Calculated properties

Q: What does HSE06 on r²SCAN+rVV10 geometries give for Ca-doped polar orthorhombic (Pca2_1) Hf0.5Zr0.5O2 with Ca on 3.12% of cation sites, compensating vacancies on 1.56% and uncompensated vacancies on 1.56% of the O sites (stress-free, one SQS (Zr16Hf15CaO62), homogeneous switching, polar layers become spacers and spacers become polar)?
A: The calculated band gap (at the transition state) is 2.10 eV.

Q: What does HSE06 hybrid DFT give for polar Pca2₁ ZrO2 containing Tb on 6.25% of cation sites together with compensating O-site vacancies on 1.56% of O sites (fully relaxed, single Zr30Tb2O63 SQS) (remark: not checked against measurements; 4f levels left out)?
A: The calculated band gap (counting any defect levels) is 5.11 eV.

Task: estimate the r²SCAN+rVV10 result for t-ZrO2:Sc (P42/nmc) with 6.25% Sc on the cation sublattice and 1.56% charge-compensating V_O on the O sublattice (εxx = εyy = +1% referred to the polar phase's (001) plane, this phase's own lowest-energy orientation, one SQS realization, Zr30Sc2O63) (remark: not checked against measurements).
Answer: calculated band gap (counting any defect levels) 4.29 eV

Q: What does HSE06 on r²SCAN+rVV10 geometries give for monolayer GaSe-type GaTe on a polar monolayer of α-In2Se3 (1×1 on 1×1 cells, the polar layer strained to fit, the polar layer's dipole towards GaSe-type GaTe, which lies on its fourfold side) (remark: not checked against measurements)?
A: The calculated band gap is 1.62 eV.